Simulation summary

| Formula | Space group | Case | Theory | Remark | Result |
|---|---|---|---|---|---|
| Ga$_2$In | R-3m | - | DFT (LDA) | - | E$_{form}$ 0.1 eV/atom |
| ordered Sr$_{0.5}$Ca$_{0.5}$S | P4/mmm | - | DFT-r2SCAN | - | volume 26 Å^3/atom |
| Zr$_3$SSe$_5$ | P3m1 | at 2 GPa | rVV10 | without LO-TO splitting | highest optical phonon frequency at Γ 305 cm⁻¹ |
| RbCa4P2As | P4/mmm | - | PET-OMat-S (machine-learned potential) | - | E$_{form}$ -0.9 eV/atom |
| GaCuPdIr | F-43m | ε$_{biax}$ = +1% in the (001) plane | rev-vdW-DF2 | without LO-TO splitting | highest optical phonon frequency at Γ 204 cm⁻¹ |
| fluorite-type In$_2$Pt | - | - | WC | - | frequency of the lowest Γ-point optical mode (negative values denote imaginary frequencies) 132.4 cm⁻¹ |
| In$_3$P$_2$As | P-3m1 | uniaxial strain ε = -0.5% along [0001] | DFT-r2SCAN | - | lattice parameter a 3.926 Å; lattice parameter c 9.633 Å; density 6.216 g cm⁻³; average distance from each atom to its closest neighbor 2.757 Å; minimum distance from P to its nearest neighbors 2.735 Å; d$_{max}$ from P to its first coordination shell 2.763 Å |
| Zr$_2$InScC$_4$ | Cmmm | keeping the ScInZr$_2$N$_4$ lattice | DFT (LDA) | - | DOS within ~0.2 eV of E$_F$ 0.512 states/eV per atom |
| TiAs2O6F2 | P-3 | - | HSE06+D3(BJ) | - | volume 14 Å^3/atom |
| Al$_3$Ga$_4$P$_3$Sb$_4$ | R3m | - | PET-OMAD-S (machine-learned potential) | - | frequency of the lowest Γ-point optical mode (negative values denote imaginary frequencies) 29.67 cm⁻¹ |
| InAuTi | P6$_3$/mmc | - | DFT-r2SCAN | - | volume 18 Å^3/atom |
| NiN | F-43m | - | DFT-PBEsol | - | DOS within ~0.2 eV of E$_F$ 0.883 states/eV per atom; average Fermi velocity 4.940 10⁵ m/s |